Task: estimate the PBEsol on HSE06 geometries result for Sr on Hf's site next to interstitial Cu in monoclinic HfO2 (P21/c) (charge +2, spin 1/2, about C1 symmetry, nucleus: Hf with 7 O at 2.03 to 2.26 Å, 3.12 Å from the atom with the most spin) (remark: the isotropic part lacks core polarization).
Answer: isotropic ¹⁷⁷Hf hyperfine coupling a -6.52 MHz and axial ¹⁷⁷Hf hyperfine coupling b (A∥ = a + 2b) -0.26 MHz